Simulation summary

| Crystal | Case | Method | Remark | Optical relative permittivity parallel to a | High-frequency dielectric constant along b | Optical-frequency dielectric constant for E ∥ c |
|---|---|---|---|---|---|---|
| Ba-doped SrTiO₃ perovskite (1 Ba replacing Sr per 4 f.u.) | (111) film at +2% biaxial strain, space group Pm, pseudocubic axes a ≤ b ≤ c | PBEsol | the same calculation in PBEsol on the r2SCAN+rVV10 structure missed its lab check; for one orientation of the dopants | 5.80 | 5.83 | 5.83 |
| anatase TiO2 | (112) film at 0% biaxial strain, space group I41/amd, the ideal anatase cell's axes a ≤ b | PBEsol | the same calculation in PBEsol on the r2SCAN+rVV10 structure missed its lab check | 6.86 | 6.86 | 6.28 |